Computed values

Within hybrid DFT (HSE06), platinum at the gold position in BaAu3Ga2 (space group P6/mmm) (1 in 18) is found to have a density of states within about 0.4 eV of the Fermi energy of 0.382 states/eV per atom.
Within r²SCAN+SOC, sulfur at the selenium position (site 2 of 4) in Hg5Zn2Se7 (space group P1) (1 in 14) (remark: doubtful: it includes the strain energy of another functional's geometry) is found to have an energy of substitution of -0.01 eV.
Within DFT (r2SCAN), Au8Al (space group I4/mmm) is found to have a density of states within about 0.4 eV of the Fermi energy of 0.303 states/eV per atom.
A freestanding sheet of HfTe (space group P4/nmm) (3 layers) was studied in DFT (r2SCAN), where its electron work function equals 3.43 eV.